First-principles data

- Mn₂Ni₂GaGe in P6̄m2: r²SCAN energy of formation -0.34 eV per atom